Simulation summary

According to r2SCAN meta-GGA, Fe2HfSn (space group Fm-3m) has a Re ε<sub>r</sub> at 633 nm wavelength of 3.9 and an absorptive part ε<sub>2</sub> of the complex permittivity for 633 nm light of 13.